formula  space group  functional  resistivity times mean free path along worst axis [×10⁻¹⁶ Ω m²]
Sr2PdAuGa4  Amm2  r²SCAN  21.5